r²SCAN run on In5Hf6Sb (space group Cmmm), (010) facet, 19.8 Å slab finished: surface formation energy = 1.3 J m⁻²
BEEF-vdW run on Zr5TiZn6 (space group Cmmm), (010) surface, 20.7 Å film finished: work function Φ = 4.1 eV
N12 run on AgYS2 (space group P2/m) finished: electron effective mass m* = 0.38 m0
PET-MAD-S 1.6 (machine-learned potential) run on LaPtSi2 (space group Cmcm) finished: ΔH_f = -1.1 eV/atom